First-principles data

- RbNCO [No. 160], in the KNCO lattice: vdW-DF2 theoretical band gap 3.99 eV
- CdSc$_2$SnO$_6$ [No. 146], uniaxial strain ε = -0.5% along [0001]: r²SCANh theoretical band gap 4.10 eV
- CrGa [No. 221]: GGA-PBEsol theoretical band gap 0.00 eV
- La$_3$Y$_2$LuO$_9$ [No. 156]: HSE06 theoretical band gap 5.03 eV
- C$_6$H$_{18}$B$_3$Cl$_6$N$_3$Si$_3$ [No. 161]: rVV10 theoretical band gap 4.97 eV
- BaSrTe$_2$O$_8$ [No. 164]: DD-r²SCANH theoretical band gap 6.76 eV
- Ti2W5 [Fmmm], -0.75% biaxial strain in the (001) plane: r²SCAN theoretical band gap 0.00 eV
- ZrRuIr2 [P4/mmm]: r²SCAN theoretical band gap 0.00 eV
- TeAs$_2$ [No. 164], at p = 1 GPa: HSE06+D3(BJ) theoretical band gap 0.00 eV
- BaLa$_2$Hg$_4$ [No. 71]: r²SCAN+SOC theoretical band gap 0.00 eV
- Cr4Co2CAs [P-3m1]: HSE06 theoretical band gap 0.00 eV
- Co$_4$Ge [No. 15], ferromagnetic configuration: HISS theoretical band gap 0.00 eV